Calculated properties

transition-state theory on optB88-vdW//r²SCAN+rVV10 predicts that the reaction CoCp2 → Co(C5H5)* + C5H5* (CoCp2 = bis(cyclopentadienyl)cobalt) at a full inhibitor layer of acetylacetone (enol) (bound by Hacac → C5H7O2* + ½ H2; 2.7 per nm²) on Co (0001), bare (1.47 nm² cell, gas at 10 Pa) (remark: not checked against measurements; a structure isn't fully relaxed; a surface atom is drawn up, over an unknown barrier; from a constrained structure, not a true saddle; the inhibitors move aside, over an unknown barrier; with estimated vibrations) has a log10 of the rate constant of the reaction from the adsorbed state in s⁻¹ (250 °C) of -34.3. PBEsol ΔSCF on r²SCAN+rVV10 geometries gives a Si atom (in I2Si; bonded to 2 I, and to 2 Si of the surface) of reacted SiI4 (split into I2Si (on Ni and Si) and 2 × I (on Ni and Si)) on bare NiSi (010) substrate (Pnma axes, b < a, c) (coverage 0.89 per nm²) (remark: not checked against measurements; the thin slab distorts; the surface is metastable, as it has a lower form; other products may be lower) a core-level Si 2p3/2 binding-energy shift (relative to Si bonded to 4 I in gaseous SiI4, after adding the adsorbate-free surface's work function) of -3.72 eV. rev-vdW-DF2//r²SCAN+rVV10 gives the reaction Hf(NMe2)3* → Hf(NMe2)2* + NMe2* (further dissociation; following Hf(NMe2)4 → Hf(NMe2)3* + NMe2*; the grafted Hf is bonded to one N of the surface) on bare TiN film surface, (100) orientation (1.16 nm² cell) (remark: not checked against measurements; its electronic state is in doubt; other bonds change too) a reverse barrier of 0.92 eV. rev-vdW-DF2 gives Al/Ir-terminated IrAl(110) with one outermost Al atom replaced by Si a height of Si above the clean surface's top atoms of -0.09 Å, a displacement of Si from the lattice site of 0.09 Å, a distance from Si to the nearest Ir of 2.54 Å, a distance from Si to the nearest Al of 3.06 Å, a Bader charge of Si of 0.73 e and a largest displacement of a host atom of 0.08 Å. ωB97M-V//r²SCAN+rVV10 predicts that the reaction Hthd → thd* + H* (by O-H scission; Hthd = 2,2,6,6-tetramethyl-3,5-heptanedione (enol)) on amorphous HfO2 with 6.7×10¹⁴ OH/cm² (2.39 nm² cell) (remark: not checked against measurements; one patch of a glass that a learned potential made; other bonds change too) has a reaction energy (from the separated reactants to the adsorbed products) of -1.86 eV. HSE06 (relaxed in HSE06) + transition-state theory with r²SCAN prefactors predicts that oxygen vacancy (V_O) in amorphous indium gallium zinc oxide with In:Ga:Zn = 1:3:6 (154-atom sample no. 3) (remark: a learned potential made the glass; not checked against measurements) has an activation energy of the defect's diffusivity (charge +2, 100 to 400 °C) of 1.52 eV and a log10 of the diffusivity's Arrhenius prefactor in cm²/s (charge +2, 100 to 400 °C) of -1.0. ωB97M-V//ωB97X-D3(BJ) gives gaseous SeF2 (name: selenium difluoride) an adiabatic electron affinity of 2.09 eV. B2GP-PLYP-D3(BJ)//ωB97X-D3(BJ) gives the gas-phase ion-pair formation e⁻ + GeH2(NCMe) → GeH(NCMe)⁺ + H⁻ + e⁻ (NCMe: acetonitrile) (remark: not checked against measurements) a thermochemical threshold energy at 0 K of 8.41 eV. PBEsol ΔSCF on r²SCAN geometries predicts that the Cl-N pair (Cl_O–N_O) in alpha-aluminum oxide in R-3c (charge +2, atom: Al with 3 O at 1.73 to 1.77 Å, 1 N at 2.11 Å and 1 Cl at 2.14 Å, 2.1 Å from the defect) (remark: such values missed their lab check, which had only other elements) has a core-level Al 2p binding-energy shift (relative to the perfect crystal) of 1.00 eV. HSE06 on r²SCAN geometries predicts that a Ga atom (bonded to 5 O; 3.50 Å from the defect) (the lower in coupling of 2 such) at an O vacancy (charge 0; the missing O was bonded to 1 In and 2 Ga; nearest metals Ga at 1.5 Å, Ga at 1.5 Å, In at 2.3 Å, Ga at 2.7 Å and Ga at 3.5 Å) in amorphous multicomponent oxide with In, Ga and Zn cations in a mole ratio of 2:3:1 (remark: such values missed their lab check; a learned potential made the glass) has a quadrupole coupling C_Q of ⁷¹Ga of -18.5 MHz. optB88-vdW//rev-vdW-DF2 gives scission of surface-bound Co(CH2CHCH2)(CO)2 into surface-bound Co(CH2CHCH2)(CO) and CO on the Co/Si termination of CoSi(100) (remark: the same calculation in rev-vdW-DF2 missed its lab check; the barrier may be too low, as DFT didn't follow the whole path) an activation barrier from the adsorbed reactant of 0.22 eV. one-shot HSE06 on r²SCAN+rVV10 orbitals and geometries gives a t-ZrO2 (112) slab in vacuum (P42/nmc, 8 cation layers) (indexed on a 3.6 × 3.6 × 5.2 Å cell, with 2 H2O taken up on each face per 37 Å² cell) (remark: not checked against measurements; it may have no barrier to the lower form; sensitive to the arrangement of H; only metastable) a change in ionisation energy from the bare film (from the bulk band edge, mean of both faces) of 0.72 eV. HSE06-D3(BJ)//r²SCAN+rVV10 predicts that tetrakis(dimethylamido)hafnium adsorbed on a full inhibitor layer of methanesulfonic acid (bound by MeSO3H + OH* → CH3SO3* + H2O; 3.4 per nm²), less one molecule per cell, on amorphous SiO2 with 4.1×10¹⁴ OH/cm² (1.45 nm² cell) (remark: not checked against measurements; one patch of a glass that a learned potential made; the slab has a lower form) has a molecular adsorption energy (negative if bound) of -0.83 eV. HSE06-D3(BJ)//r²SCAN+rVV10 gives the etch step (*N)2SiF2 + HF(g) + NH3(g) → (*N)SiF3 + *NH + NH3(g) (HF breaking the Si-N back bond, with NH3 as the proton's relay; once the site has reacted with 1 HF) on a-Si3N4 (4.3 F nm⁻², 4.3 NH nm⁻²) (at the Si that starts bonded to F at 1.58, F at 1.58, N at 1.72 and N at 1.74 Å, whose 1.72 Å bond breaks, 1.16 nm² cell) (remark: not checked against measurements; a lower adsorbed state, with the proton already passed, may exist; one patch of a glass that a learned potential made; one site of one small amorphous model; the surface is metastable, as it has a lower form) a co-adsorption energy of both molecules before reaction (negative if bound) of -1.22 eV. r²SCAN+rVV10//rev-vdW-DF2 gives the (110) surface of trimolybdenum silicide in Pm-3n (outer planes as cut: Mo2/Si2/Mo2/Mo2 at depths of 0.0/0.9/1.7/2.6 Å) (remark: not checked against measurements) a work function of 3.96 eV. r²SCAN+rVV10 gives the reaction Si-O + NH3 → Si-NH2 + H-O of one molecule with one Si-O bond in amorphous silicon oxyfluoride (SiOF) whose F atomic fraction is 7% (represented by Si36F8O68) (at one 1.61 Å bond picked for a low transition state, with the attacked Si bonded to 1 F and 3 O, and the leaving O to 2 Si at an angle of 135° to the bond, at the transition state) (remark: the glass is a bond-switching model) a Bader charge of the attacked Si of 3.23 e, a Bader charge of the leaving O of -1.53 e, a Bader charge of the molecule's N of -1.56 e and a Bader charge of the transferred H of 0.57 e. transition-state theory on RPBE//r²SCAN+rVV10 gives the reaction GeH2* → Ge* + H2(g) (elimination from an adsorbed fragment; the group's H leaves with one of its own H atoms) bridging neighbouring atoms of two dimers in one row (Si and Si) on otherwise H-covered Si(001)-2×1 (2.36 nm² cell) (remark: not checked against measurements) a log10 of the rate constant of crossing the barrier in s⁻¹ (400 °C) of 2.8, a log10 of the rate constant of crossing the barrier in s⁻¹ (600 °C) of 5.3, a log10 of the rate constant of crossing the barrier in s⁻¹ (800 °C) of 6.9 and a log10 of the rate constant of crossing the barrier in s⁻¹ (1000 °C) of 8.0. r²SCAN with semicore states predicts that an O atom (bonded to 4 In at 2.15 to 2.42 Å) in amorphous form of In2O3 (defect-free, quenched sample 4) (remark: such values missed their lab check; a learned potential made the glass) has a quadrupole coupling C_Q of ¹⁷O of -2.24 MHz. B3LYP-D4/C-PCM with no outer waters gives [Ge(C6H4O2)2(H2O)2](aq) (octahedral, singlet, ligand bound by 4 phenolic O; ligand, in any protonation state: catecholate) a shortest bond length from Ge to the ligand's phenolic O of 1.852 Å, a longest bond length from Ge to the ligand's phenolic O of 1.863 Å, a shortest bond length from Ge to water of 2.081 Å and a longest bond length from Ge to water of 2.086 Å. PBE0-D3(BJ)//ωB97X-D3(BJ) predicts that the gas-phase ion-pair formation e⁻ + AlMe(NHtBu) → Al(NHtBu)⁺ + CH3⁻ + e⁻ (remark: not checked against measurements) has a thermochemical threshold energy at 0 K of 9.49 eV. LC-ωPBE-D3(BJ)/SMD//B3LYP-D4 gives the reaction in which Br2 in water oxidizes the germanium–silicon bond of the SiGe model cluster Ge(SiH3)(OH)2-SiH3 (3 further explicit waters, etchant at 1 mol/L, one-step oxidation) (remark: this method missed its lab check; the change with temperature is unreliable; ωB97M-V's barriers for Ge and SiGe are far above those from measured etch rates) a log10 of the Eyring rate per bond in s⁻¹ (80 °C, 1 mol/L of etchant) of -3.5. RPBE gives P incorporated on the Si sublattice (P_Si) in titanium disilicide in Cmcm (the 4c Si site whose nearest neighbor is Si at 2.51 Å) (remark: not checked against measurements) a formation energy relative to that of P's most stable site (extreme Ti-rich limit, where a native defect costs no energy) of 0.14 eV, a formation energy relative to that of P's most stable site (extreme Si-rich limit, where a native defect costs no energy) of 0.14 eV and a formation energy relative to that of P's most stable site (chemical potentials midway between their two extremes) of 0.14 eV. r2SCAN predicts that an H atom (neighbours Zn at 1.70 Å (which has 3 O), Zn at 1.86 Å (4 O); nearest O at 2.51 and 2.54 Å; H at 2.27 Å) with the most spin in its sphere at an O vacancy holding two H (charge +1; as two H on metals; the missing O was bonded to 1 Ga and 2 Zn; nearest metals Ga at 1.9 Å, Zn at 2.0 Å, Zn at 2.2 Å, Zn at 3.2 Å and Ga at 3.3 Å) in amorphous multicomponent oxide with In, Ga and Zn cations in a mole ratio of 1:1:2 (remark: a learned potential made the glass; the structure isn't a minimum in HSE06; this form is never the stable one in HSE06) has an isotropic ¹H hyperfine coupling of 668 MHz, a principal ¹H hyperfine value (smallest in size) of 666 MHz, a principal ¹H hyperfine value (middle in size) of 666 MHz and a principal ¹H hyperfine value (largest in size) of 672 MHz. PBEsol + a Boltzmann size-effect model gives B19 MoRh in Pmma ((011) top surface, current along [100], single crystal with fully diffuse surfaces) (remark: not checked against measurements; its bulk resistivity comes from a calculation that missed its lab check; the lattice has imaginary phonons at 295 K in one or more functionals) a square-wire resistivity at 295 K (5 nm wide) of 21.5 μΩ cm, a square-wire resistivity at 295 K (10 nm wide) of 16.6 μΩ cm and a square-wire resistivity at 295 K (20 nm wide) of 14.0 μΩ cm. r²SCAN+rVV10 gives monoclinic (P21/c) ZrO2 with Sr on 3.12% of the cation sites and W on 3.12% of the cation sites (stress-free, one quasi-random Zr30SrWO64 cell) (remark: not checked against measurements) a Hill bulk modulus of 158 GPa and a Hill shear modulus of 90 GPa. ωB97M-V/SMD//B3LYP-D4 predicts that the third transition state in the aqueous cleavage of the Si-N bond of Si(NH2)3-NHSiH3 (a cluster model of silicon nitride) by water (helped by F⁻) (3 further explicit waters, etchant at 1 mol/L, associative path; at this point: H transfer) has a Si-N Wiberg bond order (bond to the leaving group) of 0.42, an intrinsic atomic orbital charge on the central Si of 1.71 e and an intrinsic atomic orbital charge on the leaving N of -0.96 e. DD-PBE0 on HSE06 geometries gives the F-N pair (F_C–N_C) in 4H-silicon carbide (4H polytype, charge -1, spin 1/2, on the hexagonal site of C and the quasi-cubic site of C, about C1 symmetry, nucleus: C with 4 Si at 1.88 to 1.93 Å, 1.93 Å from the atom with the most spin) an isotropic ¹³C hyperfine coupling a of 24.2 MHz, an axial ¹³C hyperfine coupling b (A∥ = a + 2b) of 2.80 MHz and a net spin on the atom (in its Voronoi cell) of 0.039 electrons. transition-state theory on PBE0-D3(BJ) on r²SCAN+rVV10 geometries predicts that one CO2 molecule in amorphous SiO2 with one OH group per six Si atoms (Si36O75H6 model) (remark: not checked against measurements; the glass is a bond-switching model; uncertain by an order of magnitude or more; a real film may be far more permeable; in some cells a lower path may be missing) has a log10 of the permeability in mol/(m s Pa) (dilute gas, 200 °C, median over 5 cells) of -22.3 and a log10 of the permeability in mol/(m s Pa) (dilute gas, 400 °C, median over 5 cells) of -20.2. HSE06 gives Re_W–H_ad complex in free-standing monolayer 2H-WSe2 (remark: the same atoms are lower as another defect; such values missed their lab check) a transition level above valence band (+2/+1) of -0.12 eV, a transition level below conduction band (+2/+1) of 2.20 eV, a transition level relative to the vacuum level (+2/+1) of -5.59 eV, a transition level above valence band (+1/0) of 0.39 eV, a transition level below conduction band (+1/0) of 1.68 eV and a transition level relative to the vacuum level (+1/0) of -5.08 eV. rev-vdW-DF2//r²SCAN+rVV10 gives the reaction H2 → H* + H* on Pt (111), bare (1.07 nm² cell) (remark: not checked against measurements; its electronic state is in doubt) a reaction energy (from the separated reactants to the adsorbed products) of -0.78 eV. r²SCAN on HSE06 geometries gives Sb on N's site in wurtzite GaN in P63mc (charge +1, spin 1/2, about C1 symmetry) a net spin on all the Ga atoms of 0.16 electrons, a net spin on all the N atoms of 0.47 electrons and a net spin on all the Sb atoms of 0.37 electrons. HSE06 ΔSCF on r²SCAN geometries predicts that an In atom (neighbours O at 2.10, 2.12, 2.12, 2.17 and 2.18 Å; nearest metal Ga at 3.26 Å; 2.5 Å from the defect) at interstitial H (charge +1; as a hydroxyl; nearest metals Ga at 2.4 Å, Ga at 2.5 Å, In at 2.5 Å, In at 2.6 Å and Zn at 3.3 Å) in amorphous form of InGaZnO4 (remark: not checked against measurements; a learned potential made the glass; without the cell's charged background, about 0.2 eV higher per unit of positive charge) has a core-level In 3d binding-energy shift (relative to its element's mean in the defect-free film) of 0.17 eV.